{"formula": "trigonal Al3 P1 Sb2", "sg": "P3m1", "case": "V(Al)^{0} center (site 3 of 6), supercell size: 36 atoms", "xc": "DFT (PBEsol)", "remark": "doubtful", "total spin magnetic moment of the cell [μ_B]": 0.412, "maximum site-projected spin moment [μ_B]": 0.084}